Compound & Symmetry & System & Functional & Remark & Result \\
\hline
SrPtMg$_{2}$Si & I4mm, #107 & - & r2SCAN+rVV10 & - & theoretical electronic band gap 0.0 eV \\
Pb$_{3}$ZnSTe$_{3}$ & R3m, #160 & in the Hg$_{3}$ZnSTe$_{3}$ lattice & DFT-r2SCAN & - & avg. NN distance r$_{NN}$ 2.524 Å; mean Pb-site bond distance (CN = 4) 2.880 Å \\
La6As3P & Cm & +1.5% uniaxial strain along [100] & SevenNet-0 (machine-learned potential) & without LO-TO splitting & highest phonon wavenumber at q = 0 (without LO–TO splitting) 222 cm^-1 \\
MgZrF$_{6}$ & R-3, #148 & - & DFT-HSE06 & - & theoretical minimum direct energy gap 9.217 eV \\
BaLaPd$_{2}$ & P4/mmm, #123 & - & DFT-PBEsol & - & room-temperature resistivity 29 μΩ cm \\
Cu$_{3}$AsSe$_{4}$ & P-43m, #215 & external pressure of 1.5 GPa & DFT-PBEsol & - & softest optical mode frequency at q = 0 (negative if unstable) 56.17 cm^-1 \\
LiCaCl$_{3}$ & R3c, #161 & - & SevenNet-0 (machine-learned potential) & - & Voigt–Reuss–Hill shear modulus 10.00 GPa; aggregate Young's modulus Y (VRH) 25.41 GPa; elastic stiffness constant C$_{11}$ 35.58 GPa; elastic stiffness constant C$_{12}$ 14.55 GPa; elastic stiffness constant C$_{13}$ 9.32 GPa; elastic stiffness constant C$_{33}$ 30.27 GPa \\
ordered In$_{0.8}$Al$_{0.2}$As & I-4m2, #119 & - & DFT-r2SCAN & - & ΔH$_{f}$ -0.4 eV/atom \\
Mo2CuNi & Pmm2 & on the lattice of Mo2IrNi & DFT-HSE06 & - & density of states N(E) averaged over approximately E$_{F}$ ± 0.2 eV 0.481 states/eV per atom; average v$_{F}$ 4.586 10⁵ m/s \\
CuHg$_{2}$AlSe$_{3}$S & Cm, #8 & - & PET-OMAD-S (machine-learned potential) & - & Voigt–Reuss–Hill shear modulus 19.38 GPa; aggregate Young's modulus Y (VRH) 52.54 GPa; highest Γ-point phonon frequency of the simulation cell 386.8 cm^-1; ΔH$_{mix}$ relative to CuHg$_{2}$AlS$_{4}$ (I-42m) and CuHg$_{2}$AlSe$_{4}$ (I-42m) 2.266 meV/atom; Voigt-Reuss-Hill Poisson ratio ν$_{VRH}$ 0.355; longitudinal sound speed in the polycrystalline material 3.614 km s⁻¹ \\
IrPtCu6 & P4/mmm & - & MS-B86bl & - & theoretical electronic band gap 0.0 eV \\
Hf2TiPt9 & P-3m1 & - & DFT-HSE06 & - & theoretical electronic band gap 0.0 eV \\
ordered CdSiP$_{1.5}$Sb$_{0.5}$ & C2, #5 & in the Cd$_{2}$Si$_{2}$P$_{3}$As lattice & r2SCAN+D3(BJ)-ATM & - & theoretical electronic band gap 1.0 eV \\
Sr2PdO4 & Cmmm & - & DFT-HSE06 & - & theoretical electronic band gap 2.4 eV \\
Zr$_{4}$Si$_{2}$CN & P-3m1, #164 & biaxial ε$_{∥}$ = -2.25%, (0001) plane & DFT-HSE06 & - & theoretical electronic band gap 0.0 eV \\
chalcopyrite AgAlSe$_{2}$ & - & - & r2SCAN+D3(BJ) & doubtful: it includes the strain energy of another functional's geometry & ΔH$_{f}$ -0.7 eV/atom \\
ordered Cs$_{0.5}$Li$_{0.5}$S & Imm2, #44 & - & SevenNet-0 (machine-learned potential) & - & softest optical mode frequency at q = 0 (negative if unstable) 57.99 cm^-1 \\
Al$_{2}$GeTe & I-42d, #122 & - & DD-PBE0 & - & theoretical electronic band gap 1.5 eV \\
RhAg$_{2}$ & I4/mmm, #139 & - & DFT-PBEsol & - & density of states N(E) averaged over approximately E$_{F}$ ± 0.2 eV 0.994 states/eV per atom; average v$_{F}$ 3.595 10⁵ m/s; near-E$_{F}$ spin polarization -19.72 %; Voigt–Reuss–Hill shear modulus 52.05 GPa; aggregate Young's modulus Y (VRH) 140.9 GPa; elastic stiffness constant C$_{11}$ 252.8 GPa \\
CdLa3O & Pm-3m & - & vdW-DF2 & - & ΔH$_{f}$ -1.5 eV/atom \\
ordered Hg$_{0.5}$Zn$_{0.5}$Se & I-42d, #122 & external pressure of 4.5 GPa & GAM & - & average volume per atom 26 A^3/atom \\
Be$_{3}$ZnSeTe$_{3}$ & Pm, #6 & - & HSE03 & - & average volume per atom 23 A^3/atom \\
MgMnAu$_{3}$Sn & R3m, #160 & - & DFT-r2SCAN & not the ground state & ΔH$_{f}$ -0.2 eV/atom \\
InGaGe2O7 & Imma & - & DFT-HSE06 & - & average bond length from Ga to its 2 closest atoms 1.966 Å \\
Hf$_{4}$CO$_{3}$ & Pm-3m, #221 & - & DFT-HSE06 & - & ΔH$_{f}$ -1.8 eV/atom \\
ordered Cd$_{0.25}$Hg$_{0.25}$Zn$_{0.5}$Se & P-42m, #111 & shear strain of +3% between the [110] and [001] directions & MACE-MPA-0 (machine-learned potential) & - & softest optical mode frequency at q = 0 (negative if unstable) 29.29 cm^-1 \\
InAu2AsTe4 & P1 & - & DFT-r2SCAN & doubtful & orientationally averaged effective hole mass (harmonic average) 0.403 m₀ \\
Ni3In & Pm-3m & - & DFT-HSE06 & - & density of states N(E) averaged over approximately E$_{F}$ ± 0.2 eV 0.323 states/eV per atom; near-E$_{F}$ spin polarization -3.33 %; maximum spin magnetic moment on a single atom 0.570 μ_B \\
MoSbF6 & R-3 & - & DFT-HSE06 & doubtful: it relaxed to a cell whose proportions differ from the given one's by over 8% & magnetic moment 0.4 Bohr magnetons per atom \\
TlO & I4/mmm, #139 & - & BEEF-vdW & - & average volume per atom 22 A^3/atom \\
CrAlF$_{6}$ & R-3, #148 & - & AK13 & - & magnetic moment 0.4 Bohr magnetons per atom \\
Ga4AlP4As & Imm2 & +0.8% biaxial strain in the (010) plane & GFN1-xTB (tight binding) & - & average volume per atom 23 A^3/atom \\